First-principles data

TASK gives chalcopyrite BeGeN₂ a calculated difference between the minimum direct gap and the fundamental gap with the TASK functional of 0.06 eV.